At the r2SCAN+U level, CaFeO4 (calcium ferrate(VI)) (I4_1/a) shows a modulus of elasticity in shear of 35 GPa and a modulus of elasticity of 94 GPa.
According to r2SCAN+U, copper metaborate CuB2O4 has a density of 4.00 g/cm^3 and an energy relative to the most stable decomposition products of -53 meV atom⁻¹. Experiment gives it a density of 3.859 g/cm³ (298 K).
At the DFT-r2SCAN level, InHf2 (P6_3/mmc) shows a density of 12.11 g/cm^3, an energy relative to the most stable decomposition products of 45 meV atom⁻¹, an E_coh per atom of 5.22 eV per atom and a total DOS at the Fermi energy of 1.02 per eV per atom.
According to PET-MAD, on structures that it relaxed and DFT didn't, the (111) surface of LiRhAl2 (Fm-3m) (remark: on (111), next to Al and Rh) has a MLIP activation barrier Ea for H2 dissociation from the gas phase at MLIP-optimized geometries of 0.55 eV and a transition-state energy for H2 dissociation (MLIP energies and geometries) of 0.55 eV.
At the r2SCAN+D4 level, Bi3Zr (I4/mcm) shows a ΔHf of -0.14 eV per atom.
At the r2SCAN+rVV10 level, the (0001) facet of Sc7Pb2N6 (P6_3/mmc) shows a surface energy of 0.48 J/m².
According to DFT-r2SCAN, Na8GdGa6Ge5O24(CH4)(BH4) (P2) has a modulus of elasticity in shear of 15 GPa and a modulus of elasticity of 40 GPa.
At the DFT-r2SCAN level, the (01-12) surface of Sr3(BO3)2 (R-3c) shows a surface energy of 0.79 J/m².
According to DFT-r2SCAN, GaIrMg2 (P6_3/mmc) has a bulk elastic modulus of 104 GPa.
According to r2SCAN+U, Au6Co5CuO12 (P-31m) has a density of 10.80 g/cm^3, an energy relative to the most stable decomposition products of 2 meV atom⁻¹ and a total DOS at the Fermi energy of 0.16 per eV per atom.
According to DFT-r2SCAN, the (21-31) facet of Ga9Cu2Ir4 (P31m) has a surface energy of 1.30 J/m².
According to DFT-r2SCAN, a neutral N vacancy in Hf2Y2N3 (C2/m) (nitrogen-rich environment) has a defect formation enthalpy ΔHf of 4.61 eV.
At the DFT-HSE06 level, Ge3Si5 (P-3m1) shows a computed band-gap energy of 0.47 eV.
According to DFT-r2SCAN, Ru4Sr4O11 (Pm) has a largest site-resolved magnetic moment of 1.30 Bohr magnetons, a spontaneous magnetization of 0.39 T, an unsigned degree of spin polarisation at EF of 95 % and an energy of the lowest non-ferromagnetic order relative to the ferromagnetic state of 16 meV per magnetic atom.
According to DFT-r2SCAN, Al39Ti19Hf2 (Pmmm) has a bulk elastic modulus of 117 GPa.
At the r2SCAN, quasi-harmonic to first order level, Al3Be2Cu5Y2 (C2/m) shows a mean linear thermal expansion coefficient at 300 K from r2SCAN of 12.4 ppm/°C, a r²SCAN mean coefficient of linear thermal expansion (CLTE) between 300 and 1000 K of 13.4 ppm/°C, an average Grüneisen parameter at 300 K (r2SCAN) of 1.61 and a (∂P/∂T)_V at 300 K (r2SCAN) of 4.05 MPa/K.
According to DFT-r2SCAN, Re2MoB (Cmcm) has a bulk elastic modulus of 361 GPa.
At the DFT-PBEsol level, the (1 0 0) facet of IrMo3 (Pm-3n) shows a workfunction of 4.58 eV.
According to r2SCAN+rVV10, against HSE06's band edges, interstitial H in Ga3Si4S3 (P-3m1) has a donor level below the CBM of 0.78 eV, an acceptor ionization energy ΔEA from the valence band edge of 0.45 eV, an energy separation between the deepest defect level and the nearest band edge of 0.45 eV and a formation energy of H_i⁺ at the VBM of 1.36 eV.
According to DFT-r2SCAN, Ag2Ir4Sc5Na (P4/nmm) has an elongation ratio of the Wulff shape of 1, an equilibrium crystal shape (ECS) flatness of 4.82, a Wulff area ratio A_{hkl}/A_total for the dominant form of 71 %, a weighted surface energy γ̄ (Wulff shape) of 0.65 J/m², a 5 nm particle formation energy of -0.654 eV per atom and a sphericity of the Wulff shape of 0.61.
At the DFT-r2SCAN level, the (1-11) surface of Cu5GaSi2Se8 (P1) (remark: may be polar) shows a surface energy of 0.36 J/m².
At the DFT-r2SCAN level, the (2 1 0) facet of Al8YLa7O24 (Pm-3m) (remark: may be polar) shows a surface energy of 2.06 J/m².
At the r2SCAN+rVV10, against HSE06's band edges level, Ge replacing As in Bi7As9O24 (P1) shows an energy separation between the deepest defect level and the nearest band edge of 1.55 eV, a donor level below the CBM of 2.27 eV and an acceptor ionization energy ΔEA from the valence band edge of 1.55 eV.
At the the study of doping limits (r2SCAN+rVV10, against HSE06's band edges) level, In7As5Te3 (Cm) shows an E_CBM − E_pin for n-type doping of -0.37 eV and a p-type Fermi-level pinning energy above the valence-band maximum of 0.81 eV.
At the DFT-PBEsol level, AuPt3Ti3ScGe4 (Pmm2) shows a volume per atom of 17.9 Å³ per atom.
According to r2SCAN+rVV10, the (0 1 0) facet of PdSr2O3 (Pmm2) has a surface energy of 0.86 J/m².
At the DFT-HSE06 level, OsK2O3 (Immm) shows a computed band-gap energy of 1.49 eV.
According to DFT-PBEsol, Ti2GeSi3 (Pmma) has a total magnetic moment per atom of 0.00 μ_B/atom.
At the DFT-r2SCAN level, Co2MnTa (Fm-3m) shows a bulk elastic modulus of 204 GPa.
According to DFT-r2SCAN, the (1 0 3) facet of BeCd2BaO4 (I-42m) has a surface energy of 0.81 J/m².
According to DFT-HSE06, CuAg2PSe4 (I-4) has a total magnetic moment per atom of 0.00 μ_B/atom.
At the r2SCAN+rVV10 level, ThY2KSb2Te2 (R3m) shows a modulus of elasticity in shear of 27 GPa and a modulus of elasticity of 68 GPa.